Computed values

## IrO12Sr4Ti3 in P4/m, #83
r2SCAN results
iridium electric field gradient (Vzz): -30.4 ×10²¹ V/m²
quadrupole asymmetry parameter for iridium: 0.00

## AuSeSn in Pnma, #62
r²SCAN+rVV10 results
gold electric field gradient (Vzz): 15.4 ×10²¹ V/m²
quadrupole asymmetry parameter for gold: 0.24
Au quadrupolar coupling constant CQ (absolute value): 204 MHz
highest Au NQR frequency: 103 MHz